Formula, Space group, System, Functional, Remark, Magnetization M [Bohr magnetons per atom]
LiOsP2O6, R3m, -, r2SCAN, -, 0.3
orthorhombic CoNi3Se2S2, Cmm2, -, optB86b-vdW, -, 0.2
monoclinic LuCoGaO4, Cm, at 6 GPa, Hartree-Fock, -, 0.0
CrIr3, Pm-3m, +0.75% uniaxial strain along [111], OFR2, -, 0.3
orthorhombic CaMn2O3, Immm, -, HSE06, -, 1.7
orthorhombic Ru3Co3Ni2, Immm, -, AM05, -, 0.4
Mn3Pt2Fe3, R-3m, at 4.5 GPa, PBEsol, not the ground state, 1.9
orthorhombic MnFeCo3Ni3, Cccm, +1% biaxial strain in the (001) plane, PBEsol, -, 1.4
trigonal Sc2MnIr3, P-3m1, -, r2SCAN, -, 0.7
trigonal CsScMnI6, P312, +3% biaxial strain in the (0001) plane, B1WC, -, 0.6
tetragonal MgVCo4Ga2, P4/mmm, -, r2SCAN, -, 0.2
orthorhombic Zr6FeCu5, Immm, on the lattice of Zr6FeCd5, HSE06, -, 0.3